Simulation summary

At the the Wannier-Mott model (on r²SCAN's masses and permittivity) level, Tl2Ta3NbO11 in C2/c (remark: by the Wannier-Mott model) shows a calculated electron–hole binding energy counted in the optical gap E_opt of 0.20 eV.